{"compound": "Mo (molybdenum)", "space_group": "Im3̄m", "system": "ordered alloy with S substituting for 1 of 16 Mo atoms, neutral Mo₁₅S supercell, space group P4mm, uniaxial tension along [100], all other stress components relaxed", "method": "DFT (PBEsol)", "remark": "not checked against measurements; the cell distorts with no load, and only one orientation of that was followed; earlier instabilities weren't tested", "ideal tensile strength (ITS, first local maximum in true stress) [GPa]": 21.7, "engineering strain corresponding to the ideal tensile strength [%]": 12.5, "change in ideal tensile strength relative to the pure host [%]": -28.1}
{"compound": "IrAl₃", "space_group": "P6₃/mmc", "system": "structure type Na₃As, tensile axis ∥ [101̄0], other σij = 0", "method": "r2SCAN meta-GGA", "remark": "this method missed its lab check", "ideal tensile strength (ITS, first local maximum in true stress) [GPa]": 12.4, "ideal strength normalized by Young's modulus": 0.095}
{"compound": "ZrN (zirconium mononitride)", "space_group": "Fm3̄m", "system": "tensile axis ∥ [211], all other σij = 0", "method": "r2SCAN meta-GGA", "remark": "this method missed its lab check", "ideal tensile strength (ITS, first local maximum in true stress) [GPa]": 35.1, "ideal strength normalized by Young's modulus": 0.098}
{"compound": "ZnS (zinc(II) sulfide)", "space_group": "F4̄3m", "system": "tensile axis ∥ [110], all other σij = 0", "method": "RPBE", "remark": "the same calculation in r2SCAN missed its lab check", "ideal tensile strength (ITS, first local maximum in true stress) [GPa]": 9.74}
{"compound": "PtAl₂ (platinum dialuminide)", "space_group": "Fm3̄m", "system": "cubic fluorite, constant equitriaxial tension of 2 GPa plus stretching along [111], other σ components relaxed, Δσ and Δε taken from the equitriaxial state", "method": "DFT (PBEsol)", "remark": "not checked against measurements; in r2SCAN an instability sets in before the peak", "ideal tensile strength (ITS, first local maximum in true stress) [GPa]": 15.6, "engineering strain corresponding to the ideal tensile strength [%]": 30}
{"compound": "Ge₃N₄ (germanium(IV) nitride)", "space_group": "P6₃/m", "system": "isostructural with β-Si₃N₄, [0001] tensile strain under uniaxial stress conditions", "method": "RPBE", "remark": "the same calculation in r2SCAN missed its lab check", "ideal tensile strength (ITS, first local maximum in true stress) [GPa]": 31.1}
{"compound": "undoped Σ9 (114)[11̄0] symmetric-tilt GB of fcc Cu", "system": "pulled perpendicular to the grain boundary at fixed cross-section and 0 K, 54-site bicrystal cell, 2.5 Å across at minimum, grains 12 Å thick, energy cutoff of 450 eV", "method": "r2SCAN meta-GGA", "remark": "not checked against measurements; a lower structure of the boundary may exist; the cell's two boundaries interact; a rearranged structure's, as its atoms slid first; usually a few % past an instability", "maximum normal stress in a first-principles tensile test [GPa]": 15.6}
{"compound": "W5Si3", "space_group": "I4/mcm", "system": "W5Si3-type structure, in tension along [100], other stresses relaxed", "method": "r2SCAN meta-GGA", "remark": "this method missed its lab check", "ideal tensile strength (ITS, first local maximum in true stress) [GPa]": 24.8, "ideal strength normalized by Young's modulus": 0.062}
{"compound": "Ru (ruthenium metal)", "space_group": "P6₃/mmc", "system": "ordered alloy with Sc substituting for 1 of 16 Ru atoms, neutral Ru₁₅Sc supercell, space group P6̄m2, uniaxial tension along [0001], all other stress components relaxed", "method": "RPBE", "remark": "not checked against measurements; earlier instabilities weren't tested; the pure host has one before its peak", "ideal tensile strength (ITS, first local maximum in true stress) [GPa]": 28.0, "engineering strain corresponding to the ideal tensile strength [%]": 13.7, "change in ideal tensile strength relative to the pure host [%]": -29.8}
{"compound": "Sn (elemental tin)", "space_group": "I4₁/amd", "system": "β-tin-type (A5) structure, tensile loading along [001] with all remaining stresses relaxed to zero", "method": "r2SCAN meta-GGA", "remark": "this method missed its lab check; in r2SCAN an instability sets in before the peak", "ideal tensile strength (ITS, first local maximum in true stress) [GPa]": 4.03, "ideal strength normalized by Young's modulus": 0.054}
{"compound": "FeAl (iron monoaluminide)", "space_group": "Pm3̄m", "system": "tensile axis ∥ [110], all other σij = 0", "method": "RPBE", "remark": "the same calculation in r2SCAN missed its lab check; in r2SCAN an instability sets in before the peak", "ideal tensile strength (ITS, first local maximum in true stress) [GPa]": 33.2}
{"compound": "MgAl₂O₄ (magnesium aluminum oxide)", "space_group": "Fd3̄m", "system": "spinel structure, uniaxial tension along [110], other stresses relaxed", "method": "HSE06 on r2SCAN geometries", "remark": "the same calculation in r2SCAN missed its lab check; in r2SCAN an instability sets in before the peak", "ideal tensile strength estimated at the r2SCAN peak strain [GPa]": 32.1}